Computed values

[MACE-MPA-0 (machine-learned potential)] CdZnGeO₄ (Pmma): bulk modulus = 139 GPa